Calculated properties

* TaBr3Cl (space group C2/m): hybrid DFT (HSE06) cell volume per atom 34.6 A^3/atom
* NaGaO2(210) surface (space group Pnma): r2SCAN+rVV10 E_surf 1.03 J m⁻²
* RhCu3Be4 (space group P4/mmm), interstitial H: DFT (r2SCAN) binding energy of a single interstitial H atom -0.90 eV, effective volume of one added hydrogen atom 3.8 Å^3
* Hf2ZrPbB5 (space group P-6m2): DFT-PBEsol shear modulus 108 GPa, tensile modulus 257 GPa
* Ni26Pt5AuGe31B (space group Pm): DFT (r2SCAN) cell volume per atom 13.8 A^3/atom
* NbSi(010) surface (space group Cmcm), slab: large: DFT (r2SCAN) F adsorption energy (r2SCAN) -1.21 eV
* ZrTiSi4 (space group Amm2): DFT (r2SCAN) bulk modulus K 133 GPa
* GeO(SO4) (space group C2/c), F on O's site: the study of a defect in HSE06 (with r2SCAN's lattice and size correction) dopant donor ionisation energy from the conduction-band edge calculated with HSE06 2.05 eV, acceptor transition level of the defect above the valence band maximum (HSE06) 3.58 eV, deepest defect transition level measured from the nearer of the VBM and CBM (HSE06) 2.05 eV
* Li2CdSiSe4 (space group Pmn21): evGW0 calculated band gap 3.84 eV
* Bi4Ti9O18 (space group P-1): DFT (r2SCAN) E_f -2.82 eV atom⁻¹
* CaPoO3(0001) surface (space group R-3): DFT (r2SCAN) E_surf 0.40 J m⁻²
* Cu3POSe3 (space group Cm), neutral Cu vacancy (VCu): DFT (r2SCAN) vacancy-induced change in total magnetic moment 0.00 μB